DFT results

According to PBEsol, CoNiSn2 in No. 123 has a ρ of 9.711 g cm⁻³, an average nearest-neighbor distance ⟨d_NN⟩ of 2.696 Å, a length of lattice vector a of 3.125 Å, a cell length c of 6.218 Å and a mean Sn-site bond distance (CN = 14) of 2.881 Å.
At the PBEsol level, CuAu-ordered Ga2PAs in P-4m2 shows a ρ of 4.773 g cm⁻³, an average nearest-neighbor distance ⟨d_NN⟩ of 2.388 Å, a length of lattice vector a of 3.923 Å, a cell length c of 5.546 Å and a mean Ga-site bond distance (CN = 4) of 2.402 Å.
At the r2SCAN level, ceria (CeO2) (+2.25% (001) biaxial strain) shows a ρ of 6.896 g cm⁻³, an average nearest-neighbor distance ⟨d_NN⟩ of 2.379 Å, a distance from cerium to the closest atom in its first coordination shell of 2.379 Å, a largest Ce–ligand distance in the first coordination shell of 2.379 Å and a strain along the (001) plane normal of -1.245 %. When unstrained CeO2 (Fm-3m) is measured, the density is 7132 kg/m³ (296 K).
At the PBEsol level, cubic BP (+1.2% (001) biaxial strain) shows a ρ of 2.946 g cm⁻³, an average nearest-neighbor distance ⟨d_NN⟩ of 1.970 Å, a distance from boron to the closest atom in its first coordination shell of 1.970 Å, a largest B–ligand distance in the first coordination shell of 1.970 Å and a strain along the (001) plane normal of -0.568 %. When unstrained BP (cubic, F-43m) is measured, the density is 2.97 g/cm³.
At the PBEsol level, In3AlP4 in No. 156 shows a ρ of 4.270 g cm⁻³, an average nearest-neighbor distance ⟨d_NN⟩ of 2.473 Å, a length of lattice vector a of 4.074 Å, a cell length c of 13.40 Å and a mean In-site bond distance (CN = 4) of 2.526 Å.
According to PBEsol, CuIr in P4/mmm has a ρ of 16.45 g cm⁻³, an average nearest-neighbor distance ⟨d_NN⟩ of 2.623 Å, an average distance d_avg from Ir to the 12 nearest atoms of 2.633 Å and an average distance d_avg from Cu to the 12 nearest atoms of 2.633 Å.
At the PBEsol level, B1 NbC (uniaxial strain ε = +1.5% along [001]) shows a ρ of 7.826 g cm⁻³, an average nearest-neighbor distance ⟨d_NN⟩ of 2.220 Å, a distance from niobium to the closest atom in its first coordination shell of 2.220 Å, a largest Nb–ligand distance in the first coordination shell of 2.258 Å and a mean transverse normal strain of -0.218 %. As measured, unstrained NbC (face-centred cubic, Fm-3m) has a density of 7.85 g/cm³ (theoretical density).
According to PBEsol, Li2ZnGe in No. 216 has a ρ of 4.501 g cm⁻³, an average nearest-neighbor distance ⟨d_NN⟩ of 2.630 Å, a length of lattice vector a of 6.074 Å and a mean Zn-site bond distance (CN = 8) of 2.630 Å. In the lab, it shows a = 6.114 Å (cubic, single crystal, 173 K, single-crystal X-ray diffraction). In the lab, Li2ZnGe (low-temperature β, Li2ZnSi type, P-3m1) shows a density of 3.77 g/cm³ (X-ray density, X-ray diffraction).